Calculated properties

Calculations on a free-standing 2D crystal of TaNbO2Se2 with DFT (PBEsol) yield a density of states within about 0.2 eV of the Fermi level of 0.593 states/eV per atom. Calculations on RuCoNiSi6 (space group P3m1) (+0.75% (0001) biaxial strain) with DFT-LDA yield a density of states within about 0.2 eV of the Fermi level of 0.384 states/eV per atom.